First-principles data

Compound; Space group; System; Method; Result
rhombohedral NaMnCl3; R-3; bands: r2scan; r2SCAN meta-GGA; "width W of the frontier d bands 1.94 eV; strongest hopping in the frontier d bands 0.121 eV; spread of the frontier d orbitals' levels 1.68 eV"
tetragonal K2AgNiF6; P4/mbm; -; r2SCAN+U; volume 14.3 Å³/atom
hexagonal VMnB; P-62m; -; DFT (PBE); volume 9.6 Å³/atom
tetragonal K2BaSiS4; I-42m; -; HSEsol; calculated band gap 4.09 eV
monoclinic TcO(SO4)·H2O; C2/m; -; r2SCAN meta-GGA; volume 12.0 Å³/atom
tetragonal KTiF4; P4/mmm; kelvin: 600; PBEsol+DMFT on the frontier bands at 600 K, paramagnetic; "paramagnet's gap by DMFT on the frontier bands 7.0 eV; paramagnet's lasting local moment along one axis by DMFT on the frontier bands 1 μB; instantaneous local moment along one axis by DMFT on the frontier bands 1 μB"
rhombohedral K2Ni(CO3)2; R-3m; -; r2SCAN+rVV10; volume 11.6 Å³/atom
rhombohedral Mo3Mn4Al; R-3m; -; r2SCAN meta-GGA; volume 14.4 Å³/atom
double perovskite Ba2MgMoO6; -; -; r2SCAN meta-GGA; formation energy -2.89 eV/atom
Cs2BiF6; Fm-3m; -; r2SCAN meta-GGA; "shear modulus 5 GPa; Young's modulus 13 GPa"
orthorhombic MoCrCo2B6; Amm2; -; DFT (PBE); bulk modulus 292 GPa
monoclinic Li3Ti4O9; C2/m; -; DFT (PBEsol); "density 3.79 g/cm³; states at Fermi level 0.28 per eV per atom"